Calculated properties

- ZnAl$_3$Mn$_4$ [I4/mmm]: DFT-PBEsol DOS near E$_F$ (about ±0.4 eV) 0.620 states/eV per atom, spin polarization ratio near the Fermi energy -33.72 %, shear modulus (VRH average) 83.80 GPa, isotropic Young's modulus in the Voigt–Reuss–Hill (VRH) scheme 209.8 GPa, ω$_{max}$(Γ) of the simulation cell 387.8 cm^-1, highest spin moment of any atom 2.432 μB
- CuSrSi$_3$ [I4mm], neutral Sr vacancy (V$_{Sr}$), 25-atom supercell: DFT (r2SCAN) DOS near E$_F$ (about ±0.4 eV) 0.270 states/eV per atom
- SnGe$_5$Si$_8$ [Cm]: hybrid DFT (HSE06) calculated widest band gap in the vicinity of the Fermi level 0.740 eV, calculated electronic gap between occupied and empty levels 0.740 eV
- CoS$_2$(0 0 1) slab [Pa$\bar{3}$], 8.1 Å thick: DFT-PBEsol surface energy γ 0.54 J/m^2
- ZnHg$_2$CdS$_4$ [I$\bar{4}$2m], Cu-for-Zn substitution (Cu$_{Zn}$), 1 of 4 replaced: hybrid DFT (HSE06) (remark: doubtful: it includes the strain energy of another functional's geometry) substitution energy E$_{sub}$ 2.23 eV
- YPd5Ga [P4/mmm]: LDA (VWN) DOS near E$_F$ (about ±0.4 eV) 0.465 states/eV per atom
- half-Heusler IrZrAs(1 1 0) slab [F$\bar{4}$3m], 17.2 Å thick: rev-vdW-DF2 electron work function 4.14 eV
- Nb$_4$NaK$_3$O$_{12}$ [Im$\bar{3}$m]: DFT (r2SCAN) E$_f$ -2.80 eV/atom
- Co$_6$MnTi$_2$As$_6$ [R$\bar{3}$]: BEEF-vdW net magnetization 0.36 μ_B/atom
- Sn$_2$HfS$_3$Se$_3$ [R3], freestanding sheet, layer count 2: HSEsol (remark: doubtful) EA 5.50 eV
- Zr3Nb2MoN6 [P3m1]: hybrid DFT (HSE06) DOS near E$_F$ (about ±0.4 eV) 0.313 states/eV per atom
- HgLi$_2$SiSe$_4$ [I$\bar{4}$2m]: EV93 m$_e$* 0.21 m₀
- Ni$_2$Co$_2$Fe$_5$Mn [P4mm], Ir-for-Co substitution (Ir$_{Co}$) (next to 4 Co and 8 Fe), 25% Ir substitution: r2SCAN-L DOS near E$_F$ (about ±0.4 eV) 1.077 states/eV per atom, spin polarization ratio near the Fermi energy -12.58 %, total spin magnetic moment of the cell 28.49 μB, highest spin moment of any atom 2.576 μB
- Mg2Pb5S4Se3 [R3m], neutral S vacancy (site 3 of 4), 42-atom cell: hybrid DFT (HSE06) calculated widest band gap in the vicinity of the Fermi level 0.697 eV, calculated electronic gap between occupied and empty levels 0.697 eV
- MgIn2HfO6 [R3], neutral In-on-Hf antisite, 40-atom cell: DFT-PBEsol calculated widest band gap in the vicinity of the Fermi level 2.413 eV, calculated electronic gap between occupied and empty levels 0.000 eV
- ZrY$_2$O$_5$ [C2/c], neutral Y self-interstitial (Y$_{i}$), 32-atom supercell: DFT-PBEsol total spin magnetic moment of the cell 1 μB, highest spin moment of any atom 0.104 μB
- SrGeN2 [I-42d]: hybrid DFT (HSE06) mean atomic volume 14.3 Å3/atom
- SrLiP [P6$_3$/mmc], neutral P self-interstitial (P$_{i}$), 24-atom simulation cell, with respect to the elemental phases: SOGGA formation enthalpy 1.42 eV
- NiPdCo$_2$ [P$\bar{6}$m2]: PBEsol+DMFT largest paramagnetic-state d-shell local moment at long times 1.374 μB, largest instantaneous d-electron local moment 1.799 μB, quasiparticle mass enhancement 3.731
- Sr$_5$S$_4$Se(1 0 0) slab [C2/m], 18.4 Å thick: HSEsol (remark: doubtful: it includes the strain energy of another functional's geometry) surface energy γ 1.19 J/m^2
- Ni$_2$LaO$_4$ [C2/c], Y-for-La substitution (Y$_{La}$), 1 of 4 replaced: DFT (r2SCAN) lattice parameter a 8.101 Å, unit cell dimension b 9.645 Å, unit-cell edge length c 5.726 Å, mean distance between the dopant and its 8 nearest neighbours 2.376 Å, relative change in mean atomic volume -2.567 %
- Ru2RhPt [P4mm], (110) surface, 7.6 Å film: DFT (r2SCAN) mean nearest-neighbour distance 2.574 Å, vertical distance between the film's topmost and bottommost nuclei 5.711 Å, shortest nearest-neighbor distance 2.506 Å
- In$_3$NiMg$_3$Ge$_2$(10$\bar{1}$0) slab [P$\bar{6}$2m], 18.8 Å thick: hybrid DFT (HSE06) (remark: doubtful: it includes the strain energy of another functional's geometry) surface energy γ 0.61 J/m^2
- GaInB$_2$N$_4$ [I$\bar{4}$2m], neutral In vacancy (V$_{In}$), 32-atom supercell: DFT (r2SCAN) total spin magnetic moment of the cell 3 μB, highest spin moment of any atom 0.507 μB
- MnV$_{10}$(1 0 0) slab [C2/m], 6.9 Å thick: DFT (r2SCAN) DOS near E$_F$ (about ±0.2 eV) 1.249 states/eV per atom
- Nb2IrAl3 [P63/mmc]: MS-B86bl E$_f$ -0.64 eV/atom
- Ir$_2$HfSc$_2$(11$\bar{2}$0) slab [P$\bar{3}$m1], 4.5 Å thick: vdW-DF3-opt2 electron work function 3.79 eV
- Al$_4$GaInP$_2$As$_4$ [C2/m]: hybrid DFT (HSE06) calculated E$_g$ 0.00 eV
- Au$_2$Nb [P6/mmm], Cd-for-Au substitution (Cd$_{Au}$), 1 of 18 replaced: HSE12s DOS near E$_F$ (about ±0.4 eV) 0.306 states/eV per atom
- Y$_8$P$_3$Se$_4$S [R$\bar{3}$m]: DFT (r2SCAN) lattice parameter a 8.020 Å, unit-cell edge length c 20.03 Å
- NbTa$_2$SbO$_{10}$ [Pm]: DFT-PBEsol E$_f$ -2.36 eV/atom
- CoLaSb$_2$ [P4/nmm]: HSE03 DOS near E$_F$ (about ±0.2 eV) 0.312 states/eV per atom, spin polarization ratio near the Fermi energy -4.79 %, highest spin moment of any atom 1.896 μB